Calculated properties

compound; case; method; remark; ΔE_seg from a substitutional site in bulk CuAl2 (negative = attractive) [eV]
Ti on the Al site at the (112)[1-10] symmetric tilt grain boundary in θ-CuAl2; substituting for Al 1.1 Å from the boundary plane, one solute atom per 0.83 nm²; DFT (r2SCAN); not checked against measurements; -0.32